First-principles data

We ran r2SCAN+rVV10 on orthorhombic Bi6Al2Ca5 (Pbam) and found that its ħω_p is 1.73 eV, its r.m.s. Fermi speed is 4.37 ×10⁵ m/s, its ρλ is 76.9 ×10⁻¹⁶ Ω m², its minimum plasma energy ħω_p is 0.92 eV, its maximum plasma frequency is 2.16 eV and its resistivity scaling figure of merit ρλ for the best axis is 57.0 ×10⁻¹⁶ Ω m².
When tetragonal Ga3Zn4Sr (P4/mmm) is calculated with DFT (r2SCAN), the ħω_p is 5.74 eV, the r.m.s. Fermi speed is 8.69 ×10⁵ m/s, the ρλ is 13.6 ×10⁻¹⁶ Ω m², the minimum plasma energy ħω_p is 4.75 eV, the maximum plasma frequency is 6.18 eV and the resistivity scaling figure of merit ρλ for the best axis is 11.9 ×10⁻¹⁶ Ω m².
We ran DFT (r2SCAN) on BaRh2SnP (I4mm) and found that its ħω_p is 3.39 eV, its r.m.s. Fermi speed is 4.89 ×10⁵ m/s, its ρλ is 22.8 ×10⁻¹⁶ Ω m², its minimum plasma energy ħω_p is 2.52 eV, its maximum plasma frequency is 3.75 eV and its resistivity scaling figure of merit ρλ for the best axis is 19.4 ×10⁻¹⁶ Ω m².
We ran DFT (r2SCAN) on LaYGaAl (Amm2) and found that its ħω_p is 2.26 eV, its r.m.s. Fermi speed is 2.87 ×10⁵ m/s, its ρλ is 29.7 ×10⁻¹⁶ Ω m², its minimum plasma energy ħω_p is 1.97 eV, its maximum plasma frequency is 2.66 eV and its resistivity scaling figure of merit ρλ for the best axis is 24.0 ×10⁻¹⁶ Ω m².
When cubic Rh7Ca4Sb6 (Im-3m) is calculated with DFT (r2SCAN), the ħω_p is 2.29 eV, the r.m.s. Fermi speed is 3.26 ×10⁵ m/s and the ρλ is 32.1 ×10⁻¹⁶ Ω m².
We ran DFT (r2SCAN) on orthorhombic Zn4Ca3 (Cmcm) and found that its ħω_p is 3.67 eV, its r.m.s. Fermi speed is 4.65 ×10⁵ m/s, its ρλ is 18.9 ×10⁻¹⁶ Ω m², its minimum plasma energy ħω_p is 2.09 eV, its maximum plasma frequency is 4.60 eV and its resistivity scaling figure of merit ρλ for the best axis is 12.6 ×10⁻¹⁶ Ω m².
We ran DFT (r2SCAN) on tetragonal Ru5Hf2B2Sb (P4/mbm) and found that its ħω_p is 2.59 eV, its r.m.s. Fermi speed is 3.44 ×10⁵ m/s, its ρλ is 28.0 ×10⁻¹⁶ Ω m², its minimum plasma energy ħω_p is 1.54 eV, its maximum plasma frequency is 3.93 eV and its resistivity scaling figure of merit ρλ for the best axis is 13.3 ×10⁻¹⁶ Ω m².
We ran DFT (r2SCAN) on tetragonal AlPt12Sc3 (P4/mmm) and found that its ħω_p is 3.90 eV, its r.m.s. Fermi speed is 3.66 ×10⁵ m/s, its ρλ is 12.9 ×10⁻¹⁶ Ω m², its minimum plasma energy ħω_p is 3.04 eV, its maximum plasma frequency is 4.27 eV and its resistivity scaling figure of merit ρλ for the best axis is 11.0 ×10⁻¹⁶ Ω m².
We ran DFT (r2SCAN) on Nb3FeN (Cmcm) and found that its ħω_p is 2.34 eV, its r.m.s. Fermi speed is 2.10 ×10⁵ m/s, its ρλ is 20.9 ×10⁻¹⁶ Ω m², its minimum plasma energy ħω_p is 2.18 eV, its maximum plasma frequency is 2.56 eV and its resistivity scaling figure of merit ρλ for the best axis is 17.9 ×10⁻¹⁶ Ω m².
When rhombohedral Zr2HfYN4 (R3m) is calculated with DFT (r2SCAN), the ħω_p is 6.55 eV, the r.m.s. Fermi speed is 8.47 ×10⁵ m/s, the ρλ is 10.5 ×10⁻¹⁶ Ω m², the minimum plasma energy ħω_p is 5.89 eV, the maximum plasma frequency is 6.86 eV and the resistivity scaling figure of merit ρλ for the best axis is 9.38 ×10⁻¹⁶ Ω m².
When monoclinic GaIn8Ag2 (C2/m) is calculated with DFT (r2SCAN), the ħω_p is 6.33 eV, the r.m.s. Fermi speed is 10.1 ×10⁵ m/s, the ρλ is 12.9 ×10⁻¹⁶ Ω m², the minimum plasma energy ħω_p is 5.94 eV, the maximum plasma frequency is 6.64 eV and the resistivity scaling figure of merit ρλ for the best axis is 12.1 ×10⁻¹⁶ Ω m².
We ran DFT (r2SCAN) on skutterudite Ru4PrP12 and found that its ħω_p is 1.57 eV, its r.m.s. Fermi speed is 2.19 ×10⁵ m/s and its ρλ is 52.5 ×10⁻¹⁶ Ω m².
When tetragonal SnSc2YN (P4/mmm) is calculated with DFT (r2SCAN), the ħω_p is 3.73 eV, the r.m.s. Fermi speed is 3.85 ×10⁵ m/s, the ρλ is 13.9 ×10⁻¹⁶ Ω m², the minimum plasma energy ħω_p is 3.70 eV, the maximum plasma frequency is 3.80 eV and the resistivity scaling figure of merit ρλ for the best axis is 13.3 ×10⁻¹⁶ Ω m².
When CoPtGe (P21/m) is calculated with DFT (r2SCAN), the ħω_p is 4.48 eV, the r.m.s. Fermi speed is 4.73 ×10⁵ m/s, the ρλ is 14.7 ×10⁻¹⁶ Ω m², the minimum plasma energy ħω_p is 3.84 eV, the maximum plasma frequency is 5.09 eV and the resistivity scaling figure of merit ρλ for the best axis is 12.1 ×10⁻¹⁶ Ω m².
We ran DFT (r2SCAN) on monoclinic Zr2HfC3 (C2/m) and found that its ħω_p is 3.33 eV, its r.m.s. Fermi speed is 6.59 ×10⁵ m/s, its ρλ is 31.2 ×10⁻¹⁶ Ω m², its minimum plasma energy ħω_p is 3.30 eV, its maximum plasma frequency is 3.38 eV and its resistivity scaling figure of merit ρλ for the best axis is 30.8 ×10⁻¹⁶ Ω m².
When Sc5SnSe4 (I4/m) is calculated with DFT (r2SCAN), the ħω_p is 4.06 eV, the r.m.s. Fermi speed is 5.22 ×10⁵ m/s, the ρλ is 16.6 ×10⁻¹⁶ Ω m², the minimum plasma energy ħω_p is 3.85 eV, the maximum plasma frequency is 4.46 eV and the resistivity scaling figure of merit ρλ for the best axis is 13.8 ×10⁻¹⁶ Ω m².
We ran DFT (r2SCAN) on tetragonal AuTa2 (P4_2/mnm) and found that its ħω_p is 2.57 eV, its r.m.s. Fermi speed is 2.35 ×10⁵ m/s, its ρλ is 20.5 ×10⁻¹⁶ Ω m², its minimum plasma energy ħω_p is 1.83 eV, its maximum plasma frequency is 3.61 eV and its resistivity scaling figure of merit ρλ for the best axis is 11.9 ×10⁻¹⁶ Ω m².
We ran DFT (r2SCAN) on rhombohedral Y2CSb (R-3m) and found that its ħω_p is 4.48 eV, its r.m.s. Fermi speed is 8.16 ×10⁵ m/s, its ρλ is 21.1 ×10⁻¹⁶ Ω m², its minimum plasma energy ħω_p is 0.97 eV, its maximum plasma frequency is 5.44 eV and its resistivity scaling figure of merit ρλ for the best axis is 14.5 ×10⁻¹⁶ Ω m².
We ran DFT (r2SCAN) on hexagonal Ru6Nb7B8 (P6/m) and found that its ħω_p is 2.46 eV, its r.m.s. Fermi speed is 2.58 ×10⁵ m/s, its ρλ is 24.2 ×10⁻¹⁶ Ω m², its minimum plasma energy ħω_p is 1.70 eV, its maximum plasma frequency is 3.51 eV and its resistivity scaling figure of merit ρλ for the best axis is 12.9 ×10⁻¹⁶ Ω m².
We ran DFT (r2SCAN) on orthorhombic RhLa2 (Cmcm) and found that its ħω_p is 3.41 eV, its r.m.s. Fermi speed is 3.72 ×10⁵ m/s, its ρλ is 17.1 ×10⁻¹⁶ Ω m², its minimum plasma energy ħω_p is 2.95 eV, its maximum plasma frequency is 3.92 eV and its resistivity scaling figure of merit ρλ for the best axis is 13.3 ×10⁻¹⁶ Ω m².
We ran DFT (r2SCAN) on tetragonal InAg4Mg3 (P4/mmm) and found that its ħω_p is 7.54 eV, its r.m.s. Fermi speed is 13.1 ×10⁵ m/s, its ρλ is 11.5 ×10⁻¹⁶ Ω m², its minimum plasma energy ħω_p is 7.32 eV, its maximum plasma frequency is 7.64 eV and its resistivity scaling figure of merit ρλ for the best axis is 11.2 ×10⁻¹⁶ Ω m².
When tetragonal In5Ti2Zr (I4/mmm) is calculated with DFT (r2SCAN), the ħω_p is 3.27 eV, the r.m.s. Fermi speed is 4.36 ×10⁵ m/s, the ρλ is 21.1 ×10⁻¹⁶ Ω m², the minimum plasma energy ħω_p is 2.22 eV, the maximum plasma frequency is 3.68 eV and the resistivity scaling figure of merit ρλ for the best axis is 16.7 ×10⁻¹⁶ Ω m².
When monoclinic NbHf2C2 (C2/c) is calculated with DFT (r2SCAN), the ħω_p is 3.61 eV, the r.m.s. Fermi speed is 4.49 ×10⁵ m/s, the ρλ is 17.8 ×10⁻¹⁶ Ω m², the minimum plasma energy ħω_p is 3.09 eV, the maximum plasma frequency is 4.21 eV and the resistivity scaling figure of merit ρλ for the best axis is 13.7 ×10⁻¹⁶ Ω m².
We ran DFT (r2SCAN) on hexagonal Al3CoZr3Ge2 (P-62m) and found that its ħω_p is 2.81 eV, its r.m.s. Fermi speed is 3.64 ×10⁵ m/s, its ρλ is 24.0 ×10⁻¹⁶ Ω m², its minimum plasma energy ħω_p is 2.75 eV, its maximum plasma frequency is 2.84 eV and its resistivity scaling figure of merit ρλ for the best axis is 23.9 ×10⁻¹⁶ Ω m².